DFT results

We ran transition-state theory on HSE06-D3(BJ)//r2SCAN+rVV10 on the etch step *GaF + *NH + HF(g) → *GaF-F + *NH-H (HF splitting its H-F bond over GaF and NH) on GaN(10-10) with each surface Ga terminated by one F and each surface N by one H (supercell cross-section 0.99 nm²) (remark: not checked against measurements) and found that its decadic logarithm of the barrier-crossing frequency per vacant site in s⁻¹ from the gas at 1 Torr and 25 °C is -19.5, its decadic logarithm of the barrier-crossing frequency per vacant site in s⁻¹ from the gas at 1 Torr and 250 °C is -10.2, its decadic logarithm of the barrier-crossing frequency per vacant site in s⁻¹ from the gas at 1 Torr and 600 °C is -5.2, its log₁₀ of the surface reaction rate constant k (s⁻¹) from the adsorbed state at 25 °C is -17.8, its log₁₀ of the surface reaction rate constant k (s⁻¹) from the adsorbed state at 250 °C is -5.0 and its log₁₀ of the surface reaction rate constant k (s⁻¹) from the adsorbed state at 600 °C is 1.8.
We ran r2SCAN on a Ga atom (bonded to 4 O; 3.59 Å from the defect) at an O vacancy holding two H (charge +2; as one H on metal and a hydroxyl; the missing O was bonded to 1 In and 2 Ga; nearest metals Ga at 1.9 Å, In at 2.2 Å, Ga at 2.5 Å, Ga at 2.8 Å and Ga at 3.6 Å) in amorphous In-Ga-O with In:Ga = 1:2 (remark: not checked against measurements; a learned potential made the glass; without the cell's charged background, about 0.2 eV higher per unit of positive charge; with the core hole its sign may differ) and found that its initial-state ΔBE(Ga 1s) vs. the Ga mean in the defect-free film is 0.35 eV and its initial-state ΔBE(Ga 1s) vs. the same atom without the defect is 0.17 eV.
When aqueous Si-N bond scission in Si(NHSiH3)2(NH2)-NH2 (a cluster representing silicon nitride) by H3PO4 in the presence of H3O⁺ (associative reaction path, 1 M etchant as a preformed complex, 3 added explicit waters) is calculated with ωB97M-V/C-PCM//B3LYP-D4 (remark: this method missed its lab check), the ΔG of the reactant complex vs. separated reactants (25 °C) is -12.7 kJ mol⁻¹, the G(TS1) − G(separated reactants) for Si–O formation at 25 °C is -12.4 kJ mol⁻¹, the free energy of the adduct intermediate relative to the isolated reactants at 25 °C is -79.4 kJ mol⁻¹, the G_rel(TS2) at 25 °C (Si–N bond rupture, isolated reactants = 0) is -58.8 kJ mol⁻¹ and the Gibbs energy ΔG of the post-reactive complex relative to the reactants at infinite separation (25 °C) is -111.3 kJ mol⁻¹.
When a Ga atom (neighbours O at 1.88, 1.92, 1.99 and 2.00 Å; nearest metal Ga at 2.91 Å; 1.65 Å from the defect) with the most spin in its sphere at an O vacancy (charge +1; the missing O was bonded to 2 Ga and 1 Zn; nearest metals Ga at 1.6 Å, Zn at 1.8 Å, Ga at 3.1 Å, Zn at 3.3 Å and Ga at 3.5 Å) in amorphous Ga-Zn-O with Ga:Zn = 2:1 is calculated with r2SCAN (remark: not checked against measurements; a learned potential made the glass; this method's Ga and In couplings were 30 to 70% too small in two measured radicals; the isotropic part lacks core polarization; this form is never the stable one in HSE06), the Ga-69 isotropic HFCC is 2251 MHz, the smallest-magnitude principal value of the ⁶⁹Ga hyperfine tensor is 2198 MHz, the principal ⁶⁹Ga HFCC (middle in magnitude) is 2200 MHz and the principal ⁶⁹Ga HFCC (largest in magnitude) is 2353 MHz.